r2SCAN+rVV10 run on single-layer ZrS2 contacted by NiTe2 finished: W_ad (unrelaxed) = 0.295 J m-2, interfacial spacing = 3.30 Å, work function Φ of the contact = 4.65 eV, vacuum level shift on adding the 2D layer = 0.684 eV
r2SCAN+rVV10 run on P-3m1 MgBr2(0001) on R3m GeTe(11-20) finished: work of separation per unit area = 0.194 J m-2, shortest interatomic distance across the interface = 3.70 Å, potential step due to the interface dipole = -0.133 eV
r2SCAN+rVV10 run on Al(110) on CoAl2O4(110) finished: shortest interatomic distance across the interface = 1.73 Å, potential step due to the interface dipole = -0.534 eV
r2SCAN+rVV10 with HSE06 band edges run on tetragonal GeO2(100) grown on monoclinic ZrO2(110) finished: valence band offset (GeO2 relative to ZrO2) = -0.735 eV, conduction band offset (GeO2 relative to ZrO2) = -2.19 eV
r2SCAN+rVV10 with HSE06 band edges run on P21 HfZrO4(001) [ferroelectric hafnia (100)] on I4/mmm Ba4As2O(001) finished: valence band offset (HfZrO4 relative to Ba4As2O) = -3.58 eV, conduction band offset (HfZrO4 relative to Ba4As2O) = 1.01 eV
r2SCAN+rVV10 run on P6222 NbGe2(10-10) on R-3m B(11-20), fit 2 (remark: this method failed a lab check: work of separation) finished: work of separation per unit area = 3.05 J m-2
r2SCAN+rVV10 run on WSe2(0001) on Ca2V2O7(001) finished: work of separation per unit area = 0.354 J m-2, shortest interatomic distance across the interface = 2.89 Å, potential step due to the interface dipole = -0.0923 eV
r2SCAN+rVV10 with HSE06 band edges run on Pd4S(001) contact to RbHgF3(100) (remark: this method failed a lab check: a barrier's change between two metals on one substrate) finished: n-type Schottky barrier height = 0.424 eV, p-type Schottky barrier height = 1.80 eV